{"compound": "a-InGaZnO₄ (low density, 5.53 g/cc)", "system": "O atom (bonded to 2 In and 2 Zn; 2.72 Å from the defect) at interstitial H (charge -1; as H on metal; nearest metals Zn at 1.6 Å, Zn at 1.7 Å, Zn at 2.9 Å, Zn at 3.1 Å and In at 3.3 Å)", "method": "r2SCAN", "remark": "not checked against measurements; a learned potential made the glass; usually not the lowest form at this charge; without the cell's charged background, about 0.2 eV higher per unit of positive charge; with the core hole its sign may differ", "initial-state O 1s core-level binding energy shift relative to the O average in the defect-free film [eV]": 0.28, "initial-state ΔBE(O 1s) vs. the same atom without the defect [eV]": -0.23}